[PBE+D3(BJ)] orthorhombic AuHg₃SO [Pmm2] (remark: doubtful: the cell and its end members may not have kept one structure): energy of mixing from AuHg3O2 and AuHg3S2 in the Pmma structure = 11.12 meV/atom